Computed values

compound  symmetry  case  method  remark  result
TiNiSi2  Pmn21  -  r2SCAN  -  mean density of states in a window of roughly ±0.2 eV centred on E_F 0.338 states/eV per atom
intermetallic MgIr2Sn2  P-3m1, trigonal  -0.75% biaxial strain in the (11-20) plane  HSE06  -  mean density of states in a window of roughly ±0.2 eV centred on E_F 0.318 states/eV per atom; E_strain 1.794 meV atom⁻¹; average in-plane stress (tensile positive) -2.137 GPa
Ag3NbS2TeSe  Cm  +2% biaxial strain in the (001) plane  r2SCAN  -  static dielectric constant 5.7
γ-WO3  -  -2% uniaxial strain along [100]  PET-OMat-S (machine-learned potential)  without LO-TO splitting  highest optical phonon frequency at Γ 1011 cm-1
BaHOI  P63mc, hexagonal  -  AFQMC  -  cohesion energy 4.130 eV per atom
niobium tungsten boride NbW2B6  R-3m, rhombohedral  -  r2SCAN  doubtful: the cell and its end members may not have kept one structure  ΔH_mix relative to NbB2 (P6/mmm) and WB2 (P6/mmm) -22.52 meV atom⁻¹
rubidium lithium thorium oxide Rb2Li2ThO4  C2/m, monoclinic  +2.25% biaxial strain in the (010) plane  HSE06  -  calculated E_g (direct) 4.876 eV
Mg4CdSSe4  Imm2  -  r2SCAN+D3(BJ)  -  electron effective mass 0.22 mₑ
CsLaPbF6  P3  -  PBEsol  -  elastic stiffness coefficient c13 36.33 GPa; elastic stiffness coefficient c33 95.17 GPa; elastic stiffness coefficient c44 18.88 GPa; ν_VRH 0.331; polycrystalline P-wave velocity 3.491 km/s; polycrystalline transverse sound velocity 1.756 km/s
potassium sodium copper selenide KNaCu2Se2  P-3m1, trigonal  -  r2SCAN  -  highest zone-center phonon frequency of the computed cell 216.2 cm-1
BaCu2SiS4  I-42m, tetragonal  -  HSE06  -  calculated E_g (direct) 2.475 eV
intermetallic PdAu2In  P4/mmm, tetragonal  -  MS0  -  V/N 16.9 A^3/atom
In2SSe2  Cm, monoclinic  -  PBEsol  -  lowest q = 0 optical phonon frequency ν_opt (minus sign if imaginary) 22.18 cm-1
silver tin gallium fluoride AgSnGaF6  P3, trigonal  -1.5% biaxial strain in the (0001) plane  HSE06  -  calculated bandgap energy 4.98 eV
magnesium cadmium mercury selenide MgCd2HgSe4  Pmm2, orthorhombic  -  r2SCAN  -  lowest q = 0 optical phonon frequency ν_opt (minus sign if imaginary) 24.50 cm-1; lattice thermal conductivity at room temperature, averaged over x, y and z 1.627 W/mK; directionally averaged lattice thermal conductivity at room temperature without isotope scattering 1.644 W/mK
magnesium phosphide MgP2  Pna21, orthorhombic  -  PBEsol  -  E_f -0.36 eV per atom